## HfO2-on-silicon system with (001) substrate orientation, added F atom (bonded to 1 Si at 1.67 Å and 1 Hf at 2.66 Å with an angle of 119°; 0.5 Å into the amorphous HfO2 from the interface) at an O vacancy with added F (charge +1; 0.5 Å into the amorphous HfO2 from the interface) in a stack
hybrid DFT (HSE06) results
remark: one small model of the interface
intrinsic-atomic-orbital (IAO) charge of F (ground state): -0.53 e

## amorphous Al2O3 film on amorphous InGaZnO4, added F atom (bonded to 2 Al at 1.82 to 1.88 Å with an angle of 166°; 2.9 Å into the amorphous Al2O3 from the interface) at an O vacancy with added 2 F (charge 0; 2.3 Å into the amorphous Al2O3 from the interface) in a stack
hybrid DFT (HSE06) results
remark: one small model of the interface
intrinsic-atomic-orbital (IAO) charge of F (ground state): -0.50 e